r2SCAN+rVV10 predicts that HfO2 in the polar orthorhombic Pca2_1 phase ((111) film, biaxial in-plane strain of +3%) has a mean Bader charge of Hf of 2.74 e and a mean Bader charge of O of -1.37 e.

r2SCAN+rVV10 gives HfO2 in the antipolar orthorhombic Pbca structure with a non-compensated O vacancy content of 4.69% (per O site) (no external stress, supercell composition Hf32O61) a mean Bader charge of Hf of 2.61 e and a mean Bader charge of O of -1.37 e.